Calculated properties

gaseous Rh(MeCp), name: (methylcyclopentadienyl)rhodium / binary-encounter-Bethe (BEB) theory on G0W0 levels//ωB97X-D3(BJ) (remark: not checked against measurements) / peak total electron-impact ionisation cross-section 24.1 Å² / energy of the electron-impact ionisation cross-section maximum 70 eV